{"formula": "low-density amorphous InGaZnO4 (4.75 g/cm³)", "case": "Ga atom (neighbours O at 1.80, 1.86 and 1.97 Å; H at 1.56 Å; nearest metal Zn at 2.78 Å; 1.56 Å from the defect) at interstitial H (charge -1; as H on metal; nearest metals Ga at 1.6 Å, Zn at 2.4 Å, Ga at 3.3 Å, Zn at 3.4 Å and Zn at 3.5 Å)", "xc": "DFT (r2SCAN)", "remark": "not checked against measurements; a learned potential made the glass; usually not the lowest form at this charge; without the cell's charged background, about 0.2 eV higher per unit of positive charge; with the core hole its sign may differ", "initial-state Ga 1s core-level binding energy shift relative to the Ga average in the defect-free film [eV]": -0.30, "defect-induced initial-state shift in the Ga 1s binding energy of the same atom [eV]": -0.44}
{"formula": "α-cristobalite SiO2(101) with 4.9 single silanols per nm²", "case": "Ru atom (in C5H5Ru; bonded to 5 C, and to 2 O of the surface) of the adsorbed product of the step O-H* + RuCp2 → O-Ru(C5H5)* + CpH, coverage 0.61 per nm²", "xc": "HSE06 ΔSCF on r2SCAN+rVV10 geometries", "remark": "its lab check passed, but had no case like this; its calibration, in a metal, may not carry over; the product may have lower forms; less sure for a transition metal in a compound", "Ru 3d5/2 binding energy (referenced to the vacuum level of the adsorbate-free surface, calibrated to one measured line) [eV]": 286.51}